InP (space group F-43m) doped with 6.1×10²⁰ cm⁻³ Hg occupying 3.12% of the In sublattice, periodic array of neutral dopants, at the undoped r2SCAN+rVV10 lattice, no spin-orbit coupling by r²SCAN (remark: not checked against measurements) => free holes per dopant 1
GaSb (F-43m) with 6.25% of the Sb atoms replaced by C (1.1×10²¹ cm⁻³), periodic array of neutral dopants, at the undoped r2SCAN+rVV10 lattice, no spin-orbit coupling by r²SCAN (remark: not checked against measurements) => free holes per dopant 1
GaP (space group F-43m) doped with 3.9×10²⁰ cm⁻³ Si occupying 1.56% of the P sublattice, periodic array of neutral dopants, at the undoped r2SCAN lattice, no spin-orbit coupling by LAK on r2SCAN geometries (remark: not checked against measurements) => free holes per dopant 1
AlP (space group F-43m) doped with 3.8×10²⁰ cm⁻³ Be occupying 1.56% of the Al sublattice, periodic array of neutral dopants, at the undoped r2SCAN lattice, no spin-orbit coupling by TASK on r2SCAN geometries (remark: not checked against measurements) => free holes per dopant 1
Ge (Fd-3m) with Cd on 1.56% of the Ge sites (6.8×10²⁰ cm⁻³), periodic array of neutral dopants, at the undoped r2SCAN lattice, no spin-orbit coupling, conduction band edge taken at L by r²SCAN (remark: not checked against measurements) => free holes per dopant 2
SiGe (space group F-43m) doped with 3.7×10²⁰ cm⁻³ Be occupying 1.56% of the Ge sublattice, ordered alloy, periodic array of neutral dopants, at the undoped r2SCAN lattice, no spin-orbit coupling by TASK on r2SCAN geometries (remark: not checked against measurements) => free holes per dopant 2
GaP (space group F-43m) doped with 3.9×10²⁰ cm⁻³ Zn occupying 1.56% of the Ga sublattice, periodic array of neutral dopants, at the undoped r2SCAN lattice, no spin-orbit coupling by TASK on r2SCAN geometries (remark: not checked against measurements) => free holes per dopant 1
2H-WSe2 (P63/mmc) with P on 2.08% of the Se sites (6.7×10²⁰ cm⁻³), bulk layered crystal, periodic array of neutral dopants, at the undoped r2SCAN+rVV10 lattice, no spin-orbit coupling by TASK on r2SCAN+rVV10 geometries (remark: not checked against measurements) => free holes per dopant 1
Ti-doped 2H-MoS2 (P63/mmc, 12.5% of Mo sites substituted, 2.3×10²¹ cm⁻³), bulk layered crystal, periodic array of neutral dopants, at the undoped r2SCAN+rVV10 lattice, no spin-orbit coupling by r2SCAN on r2SCAN+rVV10 geometries (remark: not checked against measurements; one dopant per cell can't show mixed charge states) => free holes per dopant 2
InSb (space group F-43m) doped with 2.3×10²⁰ cm⁻³ Mg occupying 1.56% of the In sublattice, periodic array of neutral dopants, at the undoped r2SCAN+rVV10 lattice, no spin-orbit coupling by TASK on r2SCAN geometries (remark: not checked against measurements) => free holes per dopant 1
2H-MoSe2 (P63/mmc) with P on 1% of the Se sites (3.2×10²⁰ cm⁻³), bulk layered crystal, periodic array of neutral dopants, at the undoped r2SCAN+rVV10 lattice, no spin-orbit coupling by LAK on r2SCAN+rVV10 geometries (remark: not checked against measurements) => free holes per dopant 1
InSb (space group F-43m) doped with 4.5×10²⁰ cm⁻³ Hg occupying 3.12% of the In sublattice, periodic array of neutral dopants, at the undoped r2SCAN+rVV10 lattice, no spin-orbit coupling by TASK on r2SCAN geometries (remark: not checked against measurements) => free holes per dopant 1